Formula & Case & Method & Remark & Result \\
\hline
clean Si(100)-p(2×2) surface with asymmetric dimers & C atom (bonded to 3 H and N; one of 8 alike) of intact adsorbed Sn(NMe2)4, coverage 0.85 per nm² & r2SCAN+rVV10 & at best metastable, as a reacted form is lower & shortest bond length C-H 1.09 Å; longest bond length C-H 1.10 Å; bond length C-N 1.44 Å; height above the adsorbate-free surface's top heavy atom 1.6 Å \\
clean TiN(100) surface & C atom (bonded to 2 H and 2 C; one of 2 alike) of intact adsorbed (benzene)(1,3-cyclohexadiene)ruthenium, coverage 0.86 per nm² & r2SCAN+rVV10 & partly dissociated, with a bond stretched by over 18% & shortest bond length C-H 1.09 Å; longest bond length C-H 1.10 Å; shortest bond length C-C 1.51 Å; longest bond length C-C 1.54 Å; height above the adsorbate-free surface's top heavy atom 4.7 Å \\